Computed values

formula & symmetry & system & functional & remark & result & measured \\
\hline
rhombohedral CdSeTeZn & R3m, No. 160 & - & PET-MAD-S 1.6 (machine-learned potential) & - & volume per atom 28.7 Å³/atom & - \\
monoclinic AlGaNP & Pm, No. 6 & (2,2) superlattice & PBE & - & volume per atom 15.7 Å³/atom & - \\
monoclinic ordered Hf0.5Ti0.5Si & P21/c, No. 14 & (2,2) superlattice & r2SCAN & - & theoretical density 7.378 g cm⁻³; ⟨d_NN⟩ 2.510 Å; lattice constant a 7.387 Å; lattice constant b 5.124 Å; unit cell dimension c 6.719 Å; conventional-cell β 90.05 ° & - \\
SSeZr & - & two-dimensional structure, bilayer, 180° twist, S on top of Se & r2SCAN+rVV10 & - & calculated lowest direct band-gap energy E_dir 1.484 eV & - \\
BiSbSe2Te & - & two-dimensional structure, bilayer, 0° twist, Se atop Se & HSE06 & - & calculated bandgap energy 1.16 eV & - \\
ZrTe2 & - & sheet, two layers, parallel, Te over a deeper Te & LDA & - & workfunction 5.17 eV & - \\
InS & - & sheet, two layers, turned 180°, S over In & HSE06 & - & electron affinity χ 4.30 eV & - \\
monoclinic C2HfMoN2Zr2 & Cm, No. 8 & (1,1) superlattice & optB88-vdW & - & near-Fermi-level density of states (DOS, window half-width ≈ 0.4 eV) 0.462 states/eV per atom & - \\
monoclinic Al2GaO6Sc & Cm, No. 8 & (1,1) superlattice & PBEsol & - & volume per atom 10.6 Å³/atom & - \\
monoclinic Ge2SSeSn2Te2 & Pm, No. 6 & (4,4) superlattice & r2SCAN+rVV10 & - & volume per atom 27.5 Å³/atom & - \\
Au (gold) & - & - & PBE & - & near-Fermi-level density of states (DOS, window half-width ≈ 0.4 eV) 0.291 states/eV per atom; Drude plasma energy ħω_p averaged over directions 8.733 eV; product of resistivity and electron mean free path, averaged over directions 8.685 10⁻¹⁶ Ω m² & plasma energy 9 eV (Drude, interband term separate) \\
Ag2CuIn & Pmm2 & - & MS2 & - & near-Fermi-level density of states (DOS, window half-width ≈ 0.4 eV) 0.292 states/eV per atom & - \\
orthorhombic B2FeNi & Pmn21, No. 31 & - & LDA & - & near-Fermi-level density of states (DOS, window half-width ≈ 0.4 eV) 0.487 states/eV per atom & - \\
monoclinic AsGa3PSb & Pm, No. 6 & (2,2) superlattice & PBEsol+D3(BJ) & doubtful & hole effective mass m_h* harmonically averaged over directions 0.304 mₑ & - \\
CoNiCu2 & P2/m & 1 + 1 superlattice & PBEsol & - & calculated bandgap energy 0.00 eV & - \\
BaAgAs & P63/mmc & - & PBE & - & formation enthalpy -0.81 eV per atom & - \\
orthorhombic AsBiLi2Mg2 & Pmm2, No. 25 & (3,3) superlattice & LDA & doubtful: it includes the strain energy of another functional's geometry & formation enthalpy -0.55 eV per atom & - \\
orthorhombic Co2CuNiPt2 & Pmm2, No. 25 & (1,1) superlattice & LDA & - & spin polarization P close to the Fermi level -57.71 %; maximum site-projected spin moment 1.860 μ_B & - \\
trigonal Hg4SSe2Te & P3m1, No. 156 & (1,1) superlattice & PBEsol & doubtful & Voigt–Reuss–Hill shear modulus 11.87 GPa; Young's modulus (Voigt–Reuss–Hill average) 32.97 GPa; elastic constant C11 64.20 GPa; elastic constant C12 46.75 GPa; elastic constant C13 35.26 GPa; elastic constant C33 81.53 GPa & - \\
tetragonal FePdPt2 & P4/mmm, No. 123 & - & MACE-MPA-0 (machine-learned potential) & - & Voigt–Reuss–Hill shear modulus 92.42 GPa; Young's modulus (Voigt–Reuss–Hill average) 243.1 GPa; elastic constant C11 308.0 GPa; elastic constant C12 184.0 GPa; elastic constant C13 171.8 GPa; elastic constant C33 303.3 GPa & - \\
trigonal AlGaIn2O6 & P-3m1, No. 164 & (2,2) superlattice & HSE06@PBE & - & calculated bandgap energy 3.33 eV & - \\
rhombohedral AgLi & R-3m, No. 166 & (1,1) superlattice & r2SCAN+D4 & - & near-Fermi-level density of states (DOS, window half-width ≈ 0.4 eV) 0.306 states/eV per atom; Drude plasma energy ħω_p averaged over directions 7.996 eV; Drude plasma frequency for light polarized in the basal plane 8.475 eV; ħω_p,c 6.940 eV; product of resistivity and electron mean free path, averaged over directions 8.886 10⁻¹⁶ Ω m²; basal-plane ρλ 8.148 10⁻¹⁶ Ω m² & - \\
MnFeCo & I4mm & - & PET-OMat-S (machine-learned potential) & - & volume per atom 11.5 Å³/atom & - \\
FeBr2 (iron(II) bromide) & - & two-dimensional structure, 180°-twisted bilayer, Br-on-Br stacking & r2SCAN+rVV10 & - & near-Fermi-level density of states (DOS, window half-width ≈ 0.2 eV) 0.835 states/eV per atom; spin polarization P close to the Fermi level -100 %; maximum site-projected spin moment 3.579 μ_B; bilayer E_bind per unit area 0.137 J/m² & - \\
InSe (indium monoselenide) & - & two-dimensional structure, 180°-twisted bilayer, Se-on-Se stacking & LDA & - & calculated bandgap energy 1.03 eV & - \\
MoSe2 (molybdenum diselenide) & - & two-dimensional structure, bilayer, 0° twist, Se atop Se & PBE+D2 & - & electron affinity χ 3.90 eV & - \\
Ba2TeSe & P4/mmm & 3 + 3 superlattice & LDA & doubtful & effective mass of electrons 0.36 mₑ & - \\
hexagonal AlAsBN & P-6m2, No. 187 & - & PBE+D3(BJ) & - & lattice constant a 3.256 Å; unit cell dimension c 6.514 Å; theoretical density 3.517 g cm⁻³; ⟨d_NN⟩ 1.880 Å; mean interatomic distance between arsenic and its 3 nearest neighbouring atoms 1.880 Å & - \\
tetragonal ordered Sn0.75Si0.125Ge0.125 & P-4m2, No. 115 & (2,2) superlattice & PBEsol & - & theoretical density 5.406 g cm⁻³; ⟨d_NN⟩ 2.694 Å; lattice constant a 4.447 Å; unit cell dimension c 25.26 Å; mean interatomic distance between silicon and its 4 nearest neighbouring atoms 2.644 Å; mean interatomic distance between germanium and its 4 nearest neighbouring atoms 2.676 Å & - \\
orthorhombic Li2Rb2SSe & Pmm2, No. 25 & (3,3) superlattice & PBEsol & - & volume per atom 24.4 Å³/atom & - \\
monoclinic AlNa6SnZn & Cm, No. 8 & (1,1) superlattice & SevenNet-l3i5 (machine-learned potential) & - & Voigt–Reuss–Hill shear modulus 4.39 GPa; Young's modulus (Voigt–Reuss–Hill average) 12.11 GPa; largest normal-mode wavenumber at the simulation cell's Brillouin-zone center 268.8 cm^-1; Poisson's ratio ν_H in the Hill approximation 0.380; polycrystalline longitudinal sound velocity 3.161 km s⁻¹; S-wave velocity of the polycrystalline material 1.390 km s⁻¹ & - \\
hexagonal ordered Hg0.5Zn0.5Se & P63mc, No. 186 & - & PET-OMat-S (machine-learned potential) & - & formation enthalpy -0.42 eV per atom & - \\